Computed values

Compound & Symmetry & Functional & Result \\
\hline
Cu$_{2}$FeAsO$_{6}$ & P1, No. 1 & r2SCAN+U & elastic stiffness constant C$_{24}$ 11.5 GPa; elastic stiffness constant C$_{25}$ -1.9 GPa; elastic stiffness constant C$_{26}$ -7.3 GPa; elastic stiffness constant C$_{34}$ 35.0 GPa; elastic stiffness constant C$_{35}$ 10.1 GPa; elastic stiffness constant C$_{36}$ -11.3 GPa \\
Sc$_{4}$CoRh$_{3}$ & P4/mmm, No. 123 & DFT (r2SCAN) & optical absorption per unit volume of a small spherical particle in water between 400 and 700 nm 19 μm²/μm³; optical absorption per unit volume of a small spherical particle in water between 700 and 1350 nm 6.1 μm²/μm³ \\